Simulation summary

crystal; case; theory; remark; result
cubic ReO3; r2SCAN structure; r2SCAN with spin–orbit coupling; -; product ρλ of resistivity and mean free path (constant mean free path) 13.4 ×10⁻¹⁶ Ω m²
hexagonal WC; -; DFT-PBEsol; not checked against measurements; "product ρλ of resistivity and mean free path (constant mean free path, along a) 23.5 ×10⁻¹⁶ Ω m²; product ρλ of resistivity and mean free path (constant mean free path, along c) 27.7 ×10⁻¹⁶ Ω m²; product ρλ of resistivity and mean free path (constant mean free path, averaged over directions) 24.7 ×10⁻¹⁶ Ω m²"